Q: What does hybrid DFT (HSE06) give for a defect pair of a Cl-for-C substitution and a Ti-for-Si substitution in 4H-silicon carbide (4H polytype, charge 0, spin 1/2, on the quasi-cubic site of C and the quasi-cubic site of Si, about Cs symmetry, nucleus: C with 3 Si at 1.84 to 1.87 Å and 1 Ti at 1.96 Å, 1.96 Å from the atom with the most spin) (remark: the ground state is unsure)?
A: The ¹³C isotropic hyperfine parameter a_iso is -9.11 MHz, the b(¹³C) (where A∥ = a + 2b) is 0.75 MHz, the spin density integrated over the atom's Voronoi cell is -0.012 electrons, the s contribution to the site's PAW-sphere spin magnetisation is -0.002 electrons and the l = 1 component of the spin population in the atom's PAW sphere is -0.015 electrons.